{"compound": "gas-phase reaction TaF4(NHMe) → TaF4 + NHMe", "method": "r2SCAN-D4//PBE0-D3(BJ)", "remark": "not checked against measurements", "bond dissociation enthalpy at 298 K [kJ/mol]": 370.8}
{"compound": "HfCl₃", "space_group": "P6₃/mcm", "method": "rev-vdW-DF2", "remark": "not checked against measurements; has imaginary modes; open d shells are described poorly without a U", "harmonic free energy of formation at 200 °C (from solid Hf and Cl2 gas at 1 bar) [eV/atom]": -1.549, "harmonic free energy of formation at 300 °C (from solid Hf and Cl2 gas at 1 bar) [eV/atom]": -1.492, "harmonic free energy of formation at 400 °C (from solid Hf and Cl2 gas at 1 bar) [eV/atom]": -1.435}
{"compound": "amorphous In-Ga-Zn oxide (In:Ga:Zn = 4:1:1)", "system": "In atom (neighbours O at 2.07, 2.08, 2.12, 2.24 and 2.34 Å; nearest metal Zn at 3.00 Å; 2.47 Å from the defect) at an O vacancy holding one H (charge 0; as H on metal; the missing O was bonded to 2 In, 1 Ga and 1 Zn; nearest metals Zn at 1.9 Å, In at 1.9 Å, Zn at 2.7 Å, In at 2.7 Å and In at 3.5 Å)", "method": "r2SCAN", "remark": "not checked against measurements; a learned potential made the glass; it may ionize in a larger cell; this method's Ga and In couplings were 30 to 70% too small in two measured radicals; the isotropic part lacks core polarization; this form is never the stable one in HSE06", "isotropic ¹¹⁵In hyperfine coupling [MHz]": 57.2, "principal ¹¹⁵In hyperfine value (smallest in size) [MHz]": 53.5, "principal ¹¹⁵In hyperfine value (middle in size) [MHz]": 54.2, "principal ¹¹⁵In hyperfine value (largest in size) [MHz]": 63.9}
{"compound": "clean InP(001)-2×4 with mixed dimers", "system": "reaction InCH3(g) → InCH3* (adsorption of a growth species), 2.77 nm² cell", "method": "rev-vdW-DF2//r2SCAN+rVV10", "remark": "not checked against measurements; includes a rearrangement of the surface", "adsorption energy (negative if bound) [eV]": -1.37}
{"compound": "beta-Si3N4", "space_group": "P63/m", "system": "Al on Si's site, charge -1, no free-carrier scattering, 1e20 defects/cm³, 300 K, relaxation-time approximation", "method": "r2SCAN + T-matrix and Boltzmann transport", "remark": "this method missed its lab check on dopants that give free carriers; the defect's scattering is probably a little low; this method makes the pure crystal's conductivity far too high", "phonon frequency (below which 50% of the heat is carried) [THz]": 4.3, "phonon mean free path (below which 50% of the heat is carried) [nm]": 320}
{"compound": "SiH3(NMe2) adsorbed on fluorinated anatase TiO2(101), with 5.2 terminal F and 5.2 bridging F per nm²", "system": "coverage 0.86 per nm², intact", "method": "r2SCAN+rVV10", "remark": "the gap nearly closes, so it's sensitive to the cell and method", "deformation energy of the surface [eV]": 0.13, "deformation energy of the adsorbate [eV]": 0.07, "interaction energy of the deformed adsorbate and surface [eV]": -0.83, "nonlocal dispersion term of the adsorption energy [eV]": -0.29}
{"compound": "C2/m β-Ga₂O₃ as a free-standing (001) film of 6 cation layers", "system": "indexed on a 12.2 × 3.0 × 5.8 Å cell, 2×1 cell, with 5 H2O taken up on each face per 37 Å² cell", "method": "one-shot HSE06 on r2SCAN+rVV10 orbitals and geometries", "remark": "not checked against measurements", "energy relative to the bulk β (C2/m) phase and free H2O at 0 K [meV per cation]": -169.6}
{"compound": "bare Mo(110)", "system": "Mo atom (in Cl3Mo; bonded to 3 Cl, and to 3 Mo of the surface) of the adsorbed product of the step MoCl4* → MoCl3* + Cl* (earlier: MoCl5 dissociates at its bond to Cl), coverage 0.89 per nm²", "method": "PBEsol ΔSCF on r2SCAN+rVV10 geometries", "remark": "its lab check passed, but had no case like this; the product may have lower forms; less sure for a transition metal in a compound", "core-level Mo 3d5/2 binding energy (from the Fermi level, calibrated to one measured line) [eV]": 227.64, "core-level Mo 3d5/2 binding-energy shift (relative to the substrate's own line) [eV]": -0.26}
{"compound": "two-atom system of uncharged Ti and Os in free space", "system": "lowest electronic state found, relative to the separate atoms", "method": "scalar-relativistic PBE0", "remark": "not checked against measurements; lacks spin-orbit coupling, which matters here", "interaction energy (1.6 Å apart) [eV]": -1.509, "interaction energy (1.8 Å apart) [eV]": -4.143}
{"compound": "Cu", "space_group": "Fm3̄m", "system": "hafnium on a lattice site (Hf_{Cu})", "method": "RPBE", "remark": "the same calculation in PBEsol missed its lab check", "relaxation volume [Å³]": 11.1, "slope of the formation energy with tensile biaxial strain in the (111) plane [meV/%]": -112, "slope of the formation energy with tensile strain under uniaxial stress along [100] [meV/%]": -16}
{"compound": "amorphous indium-zinc oxide (2:1 In:Zn)", "system": "O atom (bonded to 3 In and 1 Zn; 3.30 Å from the defect) at an O vacancy holding two H (charge +2; as one H on metal and a hydroxyl; the missing O was bonded to 4 In; nearest metals In at 2.1 Å, In at 2.2 Å, In at 2.7 Å, In at 3.1 Å and In at 3.5 Å)", "method": "HSE06 on r2SCAN geometries", "remark": "such values missed their lab check; a learned potential made the glass", "quadrupole coupling C_Q of ¹⁷O [MHz]": -1.56}
{"compound": "α-quartz SiO₂(0001) with a geminal silanol density of 9.7 nm⁻²", "system": "N atom (in C8H26N4Sn; bonded to 2 C and Sn; one of 2 alike) of reacted Sn(NMe2)4 (turned into C8H26N4Sn (with H2 from the slab, on O)), coverage 0.70 per nm²", "method": "HSE06 ΔSCF on r2SCAN+rVV10 geometries", "remark": "not checked against measurements; other products may be lower", "core-level N 1s binding-energy shift (relative to N bonded to 2 C and Sn in gaseous Sn(NMe2)4) [eV]": 0.82}
{"compound": "clean CoSi₂(111) with the surface stacking sequence Si/Co/Si", "system": "C atom (bonded to 3 H and C; C-C 1.53 Å; one of 2 alike) of intact adsorbed AlEt3, coverage 0.91 per nm²", "method": "r2SCAN ΔSCF on r2SCAN+rVV10 geometries", "remark": "not checked against measurements; at best metastable, as a reacted form is lower", "core-level C 1s binding-energy shift (relative to C bonded to 3 H and C in gaseous AlEt3, after adding the adsorbate-free surface's work function) [eV]": -1.18, "initial-state part of the C 1s shift (relative to C bonded to 3 H and C in gaseous AlEt3, after adding the adsorbate-free surface's work function) [eV]": 0.59, "final-state (screening) part of the C 1s shift (relative to C bonded to 3 H and C in gaseous AlEt3, after adding the adsorbate-free surface's work function) [eV]": -1.77}
{"compound": "the gas-phase reaction Lu(OMe)3 → Lu(OMe)2 + OMe", "method": "ωB97M(2)//PBE0-D3(BJ)", "remark": "not checked against measurements", "bond dissociation enthalpy at 298 K [kJ/mol]": 432.2}
{"compound": "first intermediate in the aqueous cleavage of the Si-O bond of Si(OSiH3)F2-OSiH3 (a cluster model of SiO2) by water (helped by H3PO4)", "system": "3 further explicit waters, etchant at 1 mol/L, associative path; at this point: adduct", "method": "ωB97M-V/SMD//B3LYP-D4", "Si-O Wiberg bond order (bond to the leaving group)": 0.68, "intrinsic atomic orbital charge on the central Si [e]": 1.97, "intrinsic atomic orbital charge on the leaving O [e]": -1.00}
{"compound": "clean TiN(100)", "system": "Si atom (bonded to O and 3 C) of intact adsorbed SiMe3(OMe), coverage 0.86 per nm²", "method": "r2SCAN ΔSCF on r2SCAN+rVV10 geometries", "remark": "not checked against measurements", "initial-state part of the Si 2p3/2 shift (relative to Si bonded to O and 3 C in gaseous SiMe3(OMe), after adding the adsorbate-free surface's work function) [eV]": 1.01}
{"compound": "(0001) face of bare ruthenium", "system": "ordered monolayer of the sulfonic acid C4H10O3S (R-SO3H → RSO3* + ½ H2, R = butyl), 3.17 molecules per nm², 1 per cell", "method": "BEEF-vdW on rev-vdW-DF2 geometries", "remark": "not checked against measurements", "reaction energy per molecule (from the uncoated surface and the gas, negative if favourable) [eV]": -1.54, "work function of the uncoated surface [eV]": 5.23}
{"compound": "two-atom system of uncharged Cs and W in free space", "system": "lowest electronic state found, the interaction energy over the bare nuclei's repulsion", "method": "scalar-relativistic r2SCAN", "remark": "not checked against measurements", "screening function (0.4 Å apart)": 0.0588, "screening function (0.45 Å apart)": 0.0458, "screening function (0.5 Å apart)": 0.0364, "screening function (0.6 Å apart)": 0.0241, "screening function (0.7 Å apart)": 0.0162, "screening function (0.8 Å apart)": 0.0110}
{"compound": "CuAl₂", "space_group": "I4/mcm", "system": "nickel-for-copper substitution (Ni_{Cu})", "method": "r2SCAN", "Bader charge of Ni [e]": -2.90, "magnetic moment of Ni [μB]": 0.0, "relaxation volume [Å³]": -2.7, "shortest Ni-Cu distance [Å]": 2.42, "shortest Ni-Al distance [Å]": 2.50}
{"compound": "monoclinic ZrO₂", "space_group": "P2₁/c", "system": "interstitial titanium diffusion, path: the lowest for long-range travel along one line, charge +2", "method": "r2SCAN", "remark": "a change of spin could lower the barrier; not checked against measurements", "migration barrier [eV]": 2.63, "migration volume (positive if pressure raises the barrier) [Å³]": 13.9, "slope of the migration barrier with tensile biaxial strain in the (001) plane [meV/%]": -38, "slope of the migration barrier with tensile strain under uniaxial stress along [100] [meV/%]": -115}
{"compound": "Si₀.₅Ge₀.₅(100)(2×1) with one H per dimer atom, after H-to-Cl exchange of 6.5 H/nm²", "system": "1.23 nm² cell", "method": "r2SCAN+rVV10", "remark": "from a provisional projection; one random arrangement of the alloy", "mean ICOHP of the intact back bonds to Ge, Si before the modification (surface Si bonded to 1 Cl of the added atoms) [eV]": -5.32, "mean ICOHP of the intact back bonds to Ge, Si after the modification (surface Si bonded to 1 Cl of the added atoms) [eV]": -5.25}
{"compound": "C", "space_group": "Fd3̄m", "system": "mercury on a lattice site (Hg_{C}), net spin 1 μB at charge -1 and 0 μB at charge -2", "method": "HISS", "remark": "such values missed their lab check", "relaxation energy (charge -1, from the geometry of charge -2) [eV]": 0.13, "Huang Rhys factor (charge -1, from the geometry of charge -2)": 3.4, "effective phonon energy (charge -1, along the -1/-2 configuration coordinate) [meV]": 37, "relaxation energy (charge -2, from the geometry of charge -1) [eV]": 0.13, "Huang Rhys factor (charge -2, from the geometry of charge -1)": 3.3, "effective phonon energy (charge -2, along the -1/-2 configuration coordinate) [meV]": 37}
{"compound": "MeOH adsorbed on hydroxylated α-Al2O3(0001), with 15.3 bridging OH per nm²", "system": "coverage 0.73 per nm², intact", "method": "RPBE-D3//r2SCAN+rVV10", "remark": "not checked against measurements", "adsorption energy (negative if bound) [eV]": -0.67}
{"compound": "wurtzite BeO", "system": "vacancy–hydrogen defect pair (V_{Be}–Hᵢ), in its lowest form at each charge", "method": "r2SCAN", "remark": "not checked against measurements", "relaxation volume (charge +1, Fermi level at the valence band top) [Å³]": 3.0, "relaxation volume (charge +1, Fermi level at the conduction band bottom) [Å³]": 10.9, "slope of the formation energy with tensile biaxial strain in the (001) plane (charge +1, Fermi level at the valence band top) [meV/%]": -12, "slope of the formation energy with tensile strain under uniaxial stress along [100] (charge +1, Fermi level at the valence band top, minimum over orientations) [meV/%]": -14, "slope of the formation energy with tensile strain under uniaxial stress along [100] (charge +1, Fermi level at the valence band top, maximum over orientations) [meV/%]": 14}
{"compound": "AlClI on Al/Ir-terminated IrAl(110)", "method": "r2SCAN+rVV10//rev-vdW-DF2", "remark": "the same calculation in rev-vdW-DF2 missed its lab check; some starts fell apart, so it may be short-lived", "formation energy (against Al(s), HCl(g), HI(g) and H2(g)) [eV]": -4.55}
{"compound": "HfSi2", "space_group": "Cmcm", "system": "(010) surface, C49 structure, axes c < a < b, 21.9 Å slab, with a stepped cut in a cell of 3.64 × 7.31 Å, on one of the slab's two faces, for the Hf atom 1.41 Å below the outermost atom", "method": "r2SCAN", "Bader charge [e]": 1.43, "shortest Hf-Si distance [Å]": 2.648}
{"compound": "aqueous cleavage of the Si-Ge bond of Si(OSiH3)(GeH3)2-GeH3 (a cluster model of SiGe under its native oxide) by water", "system": "3 further explicit waters, in pure water, direct path with no adduct", "method": "r2SCAN-D4/SMD//B3LYP-D4", "remark": "this method missed its lab check", "Gibbs energy of the reactant complex relative to the separated reactants (25 °C) [kJ/mol]": 24.9, "Gibbs energy of the first transition state relative to the separated reactants (Si-O forms, Si-Ge breaks and H transfer, 25 °C) [kJ/mol]": 78.8, "Gibbs energy of the intermediate relative to the separated reactants (with the bond broken and a new group on the center, 25 °C) [kJ/mol]": 61.9, "Gibbs energy of the second transition state relative to the separated reactants (2 H transfers, 25 °C) [kJ/mol]": 56.9, "Gibbs energy of the product complex relative to the separated reactants (25 °C) [kJ/mol]": -56.4}
{"compound": "the gas-phase dissociative ionization e⁻ + TiCl(OH)3 → TiCl(OH)2 + OH⁺ + 2 e⁻", "method": "B2GP-PLYP-D3(BJ)//ωB97X-D3(BJ)", "remark": "not checked against measurements", "thermochemical threshold energy at 0 K [eV]": 17.42}
{"compound": "gaseous AlH(iPr)", "system": "name: hydrido(isopropyl)aluminium", "method": "ωB97M-V//ωB97X-D3(BJ)", "change in the cation's energy on relaxing from the neutral's geometry [eV]": -0.74, "change in the anion's energy on relaxing from the neutral's geometry [eV]": -0.32}
{"compound": "amorphous HfF₄ (a-HfF₄)", "system": "reaction Hf(py)* + 4 F* → Hf vacancy + HfF4(py)(g) (py = pyridine) at a top Hf atom (originally bonded to 6 F), 1.39 nm² cell", "method": "r2SCAN+rVV10", "remark": "not checked against measurements; one site of one small amorphous model", "desorption energy of the etch product [eV]": 3.65}
{"compound": "wurtzite ZnO", "system": "nitrogen–lithium defect pair (N_{O}–Liᵢ), charge 0, atom: Zn with 3 O at 1.94 to 2.04 Å, 1 N at 1.96 Å and 1 Li at 2.40 Å, 2.0 Å from the defect", "method": "HSE06 ΔSCF on r2SCAN geometries", "remark": "such values missed their lab check, which had only other elements", "core-level Zn 2p binding-energy shift (relative to the perfect crystal) [eV]": -0.27}
{"compound": "the first transition state in the aqueous cleavage of the Si-Ge bond of Si(GeH3)2(OH)-GeH3 (a cluster model of SiGe) by HF", "system": "3 further explicit waters, etchant at 1 mol/L, associative path; at this point: Si-F forms and 2 H transfers", "method": "ωB97M-V/SMD//B3LYP-D4", "Si-Ge Wiberg bond order (bond to the leaving group)": 0.79, "intrinsic atomic orbital charge on the central Si [e]": 0.82, "intrinsic atomic orbital charge on the leaving Ge [e]": 0.04, "Si-F Wiberg bond order (forming bond)": 0.30}